DFT results

Within r²SCAN, monoclinic NaAc$_2$OsO$_6$ [P2$_1$/c, No. 14] is found to have a hole eff. mass (26° from [101]) of 2.6 m₀, a b-axis hole effective mass of 4.7 m₀ and a hole eff. mass (9° from [10−1]) of 7.0 m₀.
tetragonal CsBrCl [I4/mmm, No. 139] was studied in HSE06, where its theoretical minimum direct energy gap equals 3.30 eV and its theoretical E$_{gap}$ with SO coupling equals 3.29 eV.
Within r²SCAN, orthorhombic K$_2$ScTiAs$_2$O [Immm, No. 71] is found to have a saturation magnetization of 0.072 T and a spin polarization at E$_F$ of 81 %.
Within r²SCAN+U, orthorhombic Ba$_2$Sr$_2$Fe$_4$O$_{11}$ [Cmmm, No. 65] is found to have a first-neighbor distance r(Fe–O) of 1.89 Å, a first-neighbor distance r(Sr–O) of 2.66 Å and a first-neighbor distance r(Ba–O) of 2.78 Å.